Formula; Space group; Case; Theory; I LVM energy (lowest of 3 modes, fixed host) [meV]; Intermediate ħω of the three localized I modes in a rigid host lattice [meV]; Highest vibrational mode energy ħω of I (host atoms fixed) [meV]
CuAl2; I4/mcm; I trapped at a vacancy of Al, I next to 4 Cu and 11 Al; r2SCAN; 11; 14; 15
W; Im-3m; I trapped at a vacancy, I next to 14 W; r2SCAN; 18; 18; 18